DFT results

We ran r2SCAN with HSE06 band edges on O vacancy in Ge2ON2 in Cmc21 and found that its zero phonon line (electron capture at charge +2) is 3.02 eV, its relaxation energy (electron capture at charge +2) is 2.08 eV, its mean phonon energy (electron capture at charge +2) is 31 meV, its lower bound on the Huang Rhys factor (electron capture at charge +2) is 68.0, its classical barrier to nonradiative capture (electron capture at charge +2) is 0.11 eV and its emission peak if radiative (electron capture at charge +2) is 0.94 eV.